Computed values

1. LaYAgZn (P4mm), (110) surface plane, 7.7 Å film: r2SCAN meta-GGA calculated band-gap energy 0.00 eV
2. Co₂Pd₂Ni₅, thin (100)-oriented layer, about 10 Å thick (on the ordered crystal's own axes), with Mn for the outermost Co: HSE06 hybrid DFT calculated band-gap energy 0.00 eV
3. Ti₇Ni₆ (R3̄m), (101̄1) surface plane, 4.1 Å film: HSE06 hybrid DFT calculated band-gap energy 0.00 eV
4. Co₄PtNi (P6/mmm), (112̄0) surface plane, 8.0 Å film: HSE12s calculated band-gap energy 0.00 eV
5. In₂AlN₃ (I4̄m2), (100) surface plane, 8.4 Å film: HSE06 hybrid DFT calculated band-gap energy 1.55 eV
6. ZrNbNO3 (P21), (100) surface, 5.0 Å film: GGA-PBEsol calculated band-gap energy 2.24 eV
7. Cr₄InAlC₂ (P6̄m2), (112̄0) surface plane, 7.2 Å film: r2SCAN meta-GGA (remark: doubtful) calculated band-gap energy 0.00 eV
8. HgZnSSe (P222₁): HLE17 calculated band-gap energy 1.05 eV
9. InAlO3 (R3c), (11-20) surface, 7.7 Å film: PBEsol+D3(BJ) calculated band-gap energy 1.89 eV
10. titanium orthosilicate (TiSiO₄) (Cmmm), (010) surface plane, 12.6 Å film: r2SCAN meta-GGA calculated band-gap energy 1.48 eV
11. ordered InP₀.₅Sb₀.₅ (Cm): r2SCAN meta-GGA calculated band-gap energy 0.18 eV
12. ordered Hf₁.₅Zr₀.₅Pd (P4mm), (110) surface plane, 9.3 Å film: rev-vdW-DF2 calculated band-gap energy 0.00 eV
13. Ta₂NbRu (Fm3̄m), (110) surface plane, 11.3 Å film: r2SCAN+SOC calculated band-gap energy 0.00 eV
14. Sc4HfAl2 (R-3m), (11-20) surface, 9.6 Å film: HISS calculated band-gap energy 0.00 eV
15. MgZn₂Te₃ (Cmc2₁): HISS calculated band-gap energy 2.77 eV
16. Fe2Co2Ni (I4mm), (100) surface, 6.1 Å film: HSE06 hybrid DFT calculated band-gap energy 0.00 eV
17. Zr₂TiPd₃GeSi₂ (Imm2): HSE06 hybrid DFT calculated band-gap energy 0.99 eV
18. Hg₃STe₂ (I4̄m2), (100) surface plane, 6.7 Å film: HSE06 hybrid DFT calculated band-gap energy 1.14 eV
19. La₆PtSe₅ (C2/m): r2SCAN meta-GGA calculated band-gap energy 0.00 eV
20. CsCl-type CaPd (Pm-3m), (110) surface, 7.4 Å film: r2SCAN meta-GGA calculated band-gap energy 0.00 eV
21. YHfSb (P4/nmm): r2SCAN meta-GGA calculated band-gap energy 0.00 eV
22. Cu₄Hg₂Si₂Te₇S (P1): HSE06 hybrid DFT calculated band-gap energy 1.11 eV
23. Cu3Au-type TiPt₃, (311) surface plane, 4.7 Å film: GGA-PBEsol calculated band-gap energy 0.00 eV
24. Ti₂ZnAl (P4/mmm), (110) surface plane, 3.9 Å film: HSE06 hybrid DFT calculated band-gap energy 0.00 eV